Q: What does rev-vdW-DF2 give for CaSn2I6 (calcium tin iodide) (R-3m)?
A: The theoretical density is 4.71 g cm⁻³ and the energy relative to the most stable decomposition products is 2 meV atom⁻¹.

Q: What does r²SCAN give for ZnAs (Pbca)?
A: The theoretical density is 6.00 g cm⁻³, the energy relative to the most stable decomposition products is 23 meV atom⁻¹ and the cohesion energy is 2.37 eV/atom.

Q: What does r²SCAN give for Mg3CdS4 (P-43m)?
A: The theoretical density is 2.79 g cm⁻³, the energy relative to the most stable decomposition products is 24 meV atom⁻¹ and the cohesion energy is 3.69 eV/atom.

Task: estimate the r²SCAN result for monazite-type yttrium phosphate.
Answer: theoretical density 4.48 g cm⁻³, energy relative to the most stable decomposition products 38 meV atom⁻¹ and cohesion energy 6.41 eV/atom
When YPO4 (xenotime, I41/amd) is measured, the density is 4.307 g/cm³ (298 K).

Task: estimate the r²SCAN result for BiGa2S4 (bismuth gallium sulfide) (P4/nnc).
Answer: theoretical density 4.53 g cm⁻³, energy relative to the most stable decomposition products -34 meV atom⁻¹ and cohesion energy 3.54 eV/atom

Q: What does r²SCAN give for Ba2Sn3S8 (C2/m)?
A: The theoretical density is 4.07 g cm⁻³, the energy relative to the most stable decomposition products is 56 meV atom⁻¹ and the cohesion energy is 3.94 eV/atom.

Q: What does r²SCAN give for the Y-Hf-Ir compound YHf3Ir2 (Fd-3m)?
A: The theoretical density is 13.34 g cm⁻³, the energy relative to the most stable decomposition products is 193 meV atom⁻¹, the cohesion energy is 6.88 eV/atom and the DOS at the Fermi level is 0.97 per eV per atom.

Q: What does r²SCAN give for the La-Ni-Ga compound La3Ni2Ga2 (Pbcm)?
A: The theoretical density is 7.14 g cm⁻³, the energy relative to the most stable decomposition products is 9 meV atom⁻¹, the cohesion energy is 4.36 eV/atom and the DOS at the Fermi level is 0.66 per eV per atom.

Task: estimate the r²SCAN+U result for chromium tantalate (Cmmm).
Answer: theoretical density 7.57 g cm⁻³ and energy relative to the most stable decomposition products 24 meV atom⁻¹

Q: What does r²SCAN+rVV10 give for Cd4BeTe5 (cadmium beryllium telluride) (I-4)?
A: The theoretical density is 5.75 g cm⁻³, the energy relative to the most stable decomposition products is 11 meV atom⁻¹ and the cohesion energy is 2.67 eV/atom.

Task: estimate the r²SCAN result for the Lu-Fe-Co compound Lu3Fe7Co2 (R-3m).
Answer: theoretical density 9.62 g cm⁻³, energy relative to the most stable decomposition products 44 meV atom⁻¹, cohesion energy 4.69 eV/atom and DOS at the Fermi level 0.52 per eV per atom

Q: What does PBEsol give for As1 La1 O6 Ra2 (Fm-3m)?
A: The theoretical density is 8.39 g cm⁻³.

Task: estimate the r²SCAN result for Sc2MoO6 (scandium molybdenum oxide) (P321).
Answer: theoretical density 4.48 g cm⁻³, energy relative to the most stable decomposition products 32 meV atom⁻¹ and cohesion energy 6.47 eV/atom

Q: What does r²SCAN give for Pd13Se2 (palladium selenide) (P-1)?
A: The theoretical density is 11.04 g cm⁻³, the energy relative to the most stable decomposition products is 39 meV atom⁻¹, the cohesion energy is 3.97 eV/atom and the DOS at the Fermi level is 0.81 per eV per atom.

Q: What does r²SCAN give for NiPdSi2 (Pmc21)?
A: The theoretical density is 6.90 g cm⁻³, the energy relative to the most stable decomposition products is 28 meV atom⁻¹, the cohesion energy is 4.99 eV/atom and the DOS at the Fermi level is 0.25 per eV per atom.

Q: What does PBEsol give for the Zr-In-Al compound ZrInAl (I41/amd)?
A: The theoretical density is 6.62 g cm⁻³, the energy relative to the most stable decomposition products is 15 meV atom⁻¹ and the DOS at the Fermi level is 0.29 per eV per atom.

Q: What does r²SCAN give for Ba8CrNb7O28 (barium chromium niobium oxide) (Cm)?
A: The theoretical density is 4.21 g cm⁻³, the energy relative to the most stable decomposition products is 118 meV atom⁻¹ and the cohesion energy is 6.28 eV/atom.

Task: estimate the r²SCAN result for KScSe2 (potassium scandium selenide) (R-3m).
Answer: theoretical density 3.84 g cm⁻³, energy relative to the most stable decomposition products -131 meV atom⁻¹ and cohesion energy 4.36 eV/atom

Task: estimate the r²SCAN result for Ta3V3C (Fd-3m).
Answer: theoretical density 11.80 g cm⁻³, energy relative to the most stable decomposition products 21 meV atom⁻¹, cohesion energy 6.81 eV/atom and DOS at the Fermi level 0.84 per eV per atom

Q: What does r²SCAN give for ScOsP (Ima2)?
A: The theoretical density is 9.87 g cm⁻³, the cohesion energy is 6.27 eV/atom and the DOS at the Fermi level is 0.36 per eV per atom.

Task: estimate the r²SCAN result for the Lu-Ir-In compound Lu2IrIn (Fm-3m).
Answer: theoretical density 12.84 g cm⁻³, energy relative to the most stable decomposition products 137 meV atom⁻¹, cohesion energy 5.23 eV/atom and DOS at the Fermi level 0.46 per eV per atom

Q: What does r²SCAN give for LiTc3As2 (C2/m)?
A: The theoretical density is 7.69 g cm⁻³, the energy relative to the most stable decomposition products is 6 meV atom⁻¹, the cohesion energy is 4.69 eV/atom and the DOS at the Fermi level is 0.47 per eV per atom.

Task: estimate the r²SCAN+rVV10 result for CuZnGaSe3 (copper zinc gallium selenide) (Cm).
Answer: theoretical density 5.52 g cm⁻³, energy relative to the most stable decomposition products 15 meV atom⁻¹ and cohesion energy 3.46 eV/atom

Q: What does r²SCAN give for Ge2 Sb2 Y5 (Cmce) (no spin)?
A: The theoretical density is 5.78 g cm⁻³, the cohesion energy is 4.87 eV/atom and the DOS at the Fermi level is 0.769 per eV per atom.